Simulation summary

Formula	Space group	System	Method	ρ0λ along c [10⁻¹⁶ Ω m²]
Au₂Ga₂ScY	P3̄m1	lattice fixed to that of YScCu₂Ga₂	r2SCAN	17.17
AgIn₂	P4/mmm	-	PBEsol	12.41